First-principles data

crystal; system; theory; remark; initial-state O 1s core-level shift (CLS) from the mean O binding energy in the defect-free film [eV]; ΔEB(O 1s, initial state) with respect to the same site in the defect-free cell [eV]
amorphous In-Ga-Zn oxide (In:Ga:Zn = 4:1:1); "O atom (bonded to 3 In and 1 Ga; 2.87 Å from the defect) at interstitial H (charge +1; as a hydroxyl; nearest metals Ga at 2.4 Å, In at 2.6 Å, In at 2.6 Å, In at 2.9 Å and Ga at 3.2 Å)"; r²SCAN; "not checked against measurements; a learned potential made the glass; without the cell's charged background, about 0.2 eV higher per unit of positive charge; with the core hole its sign may differ"; 0.27; 0.31